- Ru (space group P63/mmc), cleavage along a (0001) plane doped with P at Ru sites, P areal density 3.95 nm⁻², i.e. 1 per 4 in-plane primitive cells, uncharged cell, interlayer spacing 2.13 Å at the cut: PBEsol on rescaled r²SCAN geometries (remark: not checked against measurements) change in the rigid work of separation per P atom (from the pure crystal's) -1.77 eV, peak traction (in rigid separation, estimated at r2SCAN's peak opening) 35.6 GPa, relative change in the peak traction (from the pure crystal's, estimated at r2SCAN's peak opening) -15.3 %